one S atom on free-standing monolayer 1H-WS2 with two S vacancies, one in each face and as close as they can be by r2SCAN+rVV10 (remark: r2SCAN+rVV10 missed the one such barrier measured; bonds of the sheet break open; changing places with one of the sheet's atoms may be far easier) => E_TS for permeation (relative to the free atom) -2.66 eV, penetration TS energy referenced to an adatom on the defect-free sheet -0.81 eV
atomic chlorine (one atom) on free-standing perfect graphene by RPBE-D3(0) on r2SCAN+rVV10 geometries (remark: r2SCAN+rVV10 missed the one such barrier measured; bonds of the sheet break open; partly strain, at r2SCAN+rVV10's lattice constant) => E_TS for permeation (relative to the free atom) 11.86 eV, relative energy at the transition state for passing through the sheet (reference ½ Cl2) 13.15 eV